r2SCAN run on Mn2Fe2Pd3 in Imm2 (remark: doubtful: it relaxed to a cell whose proportions differ from the given one's by over 8%) finished: DOS within ~0.4 eV of EF = 0.538 states/eV per atom, spin polarization P close to the Fermi level = -38.31 %, highest spin moment of any atom = 3.977 μB
r2SCAN run on BiMg8 in I4/mmm, No. 139, neutral Vac_Bi defect, 72-atom supercell finished: DOS within ~0.4 eV of EF = 0.386 states/eV per atom